Simulation summary

In2Ga5N4As3 (Cm) by r2SCAN meta-GGA => heat of formation -0.21 eV/atom
TaTiN2 (Pmc2_1) by HSE06 hybrid DFT => N(E) within ~0.2 eV of EF 0.277 states/eV per atom
TaW2N3 (P6_3mc) by GGA-PBEsol => bulk elastic modulus 292 GPa
Li2MgPbSe3S (P1) by PET-OMAD-S (machine-learned potential) => bulk elastic modulus 31 GPa
Ag2ScBO4 (I-4) by GGA-PBEsol (remark: without LO-TO splitting) => top zone-centre optical mode 848 cm^-1
Ca2Bi2AlBO8 (Cm) by HISS (remark: doubtful: it includes the strain energy of another functional's geometry) => mixing enthalpy with respect to C2/m CaBiBO4 and C2/m CaBiAlO4 29.95 meV/atom
Zn5Hg3S8 (P3m1) by Stillinger-Weber (force field) => shear modulus (VRH average) 27.45 GPa, polycrystalline Young's modulus (Hill) 74.45 GPa, stiffness matrix element C11 129.6 GPa, stiffness matrix element C12 67.12 GPa, stiffness matrix element C13 63.55 GPa, stiffness matrix element C33 127.0 GPa
cadmium thioaluminate (I4/m) by PET-OMat-S (machine-learned potential) => heat of formation -0.91 eV/atom
VRu2Zn (Fm-3m), at 10 gigapascals by GGA-PBEsol => lowest Γ-point phonon frequency excluding acoustic modes (imaginary reported as negative) 179.8 cm^-1
RbCdBiF6 (P312) by GGA-PBEsol => bulk elastic modulus 23 GPa
calcium tungstate (I4_1/amd) by HSE06 hybrid DFT (remark: doubtful: it includes the strain energy of another functional's geometry) => heat of formation -2.63 eV/atom [experimental value: CaWO4 (I41/a): formation enthalpy -392.5 kcal/mol (298 K)]
Gd2Ni2GeSi (P-6m2) by r2SCAN meta-GGA => stiffness matrix element C13 85.30 GPa, stiffness matrix element C33 100.0 GPa, stiffness matrix element C44 46.36 GPa, maximum spin magnetic moment on a single atom 7.082 Bohr magnetons, Hill-averaged Poisson ratio 0.346, longitudinal wave speed cL in a polycrystal 4.381 km/s